Calculated properties

Within PBEsol, the (10-10) surface of TiPdGe [P-62m] (15.4 Å film) (remark: doubtful: it includes the strain energy of another functional's geometry) is found to have a surface energy of 2.01 J/m2.

Within r2SCAN+rVV10, Zn3Cd2MgS3Se3 [P31m, #157] is found to have a volume of 23.2 Å³/atom.

Within HSE06@PBE, the InGaO3(11-20) surface [R3c, #161] (5.3 Å film) is found to have an ionization energy of 7.97 eV.

Within r2SCAN+rVV10, the NiPtGeSi(010) surface [P21/m, #11] (7.1 Å film) is found to have a surface energy of 1.85 J/m2.